r2SCAN with spin–orbit coupling run on rock-salt YAs (Fm-3m) (remark: The undoped crystal's own electrons and holes change the coefficient by 10 μV/K or more up to 10²⁰ per cm³ at 300 K, up to 10²⁰ at 600 K and up to 10²¹ at 900 K, and the second set's often at heavier doping and lower temperature too. Those values, of which some even have their sign reversed, hang on the overlap, and on giving electrons and holes the same relaxation time. r2SCAN can close a real gap. HSE06 gives these bands no gap) finished: electrical conductivity per relaxation time σ/τ of the undoped material at 300 K = 60 ×10¹⁸ per Ω m s, electrical conductivity per relaxation time σ/τ of the undoped material at 600 K = 62 ×10¹⁸ per Ω m s, electrical conductivity per relaxation time σ/τ of the undoped material at 900 K = 65 ×10¹⁸ per Ω m s